| formula | system | method | remark | result |
|---|---|---|---|---|
| 3C-SiC (F-43m) with Tl on 1.56% of the C sites (7.6×10²⁰ cm⁻³) | periodic array of neutral dopants, at the undoped r2SCAN lattice, no spin-orbit coupling | r2SCAN | not checked against measurements; its carriers are neither clearly free nor bound | theoretical mean energy of the lowest minority-spin impurity band in the gap (above the valence band edge) 1.47 eV; theoretical bottom of the lowest minority-spin impurity band in the gap (above the valence band edge) 1.33 eV; theoretical top of the lowest minority-spin impurity band in the gap (above the valence band edge) 1.71 eV; filling of the lowest minority-spin impurity band in the gap 100 %; share on Tl of the lowest minority-spin impurity band in the gap 29 %; share on Tl's neighbors of the lowest minority-spin impurity band in the gap 25 % |
| O-doped InAlP$_{2}$ (P4̅m2), 3.12% O_P, 6.8×10²⁰ cm⁻³ | ordered alloy supercell, periodic charge-neutral doping, pristine r2SCAN lattice constants, SOC not included | TASK on r2SCAN geometries | not checked against measurements | theoretical mean energy of the lowest minority-spin impurity band in the gap (above the valence band edge) 1.81 eV; theoretical bottom of the lowest minority-spin impurity band in the gap (above the valence band edge) 1.67 eV; theoretical top of the lowest minority-spin impurity band in the gap (above the valence band edge) 1.86 eV; filling of the lowest minority-spin impurity band in the gap 0.0 %; share on O of the lowest minority-spin impurity band in the gap 9 %; share on O's neighbors of the lowest minority-spin impurity band in the gap 46 % |